formula; symmetry; system; theory; fault-induced potential step ΔV (electron potential energy), crossing towards the cation face [eV]
ZnTe; F4̄3m, no. 216; hexagonal stacking inclusion, four layers thick, on (111), both faces together; PBEsol on r2SCAN geometries; -0.044
ZnS; F4̄3m, no. 216; twinned slab bounded by two (111) twin boundaries three interplanar spacings apart, both faces together; PBEsol on r2SCAN geometries; 0.015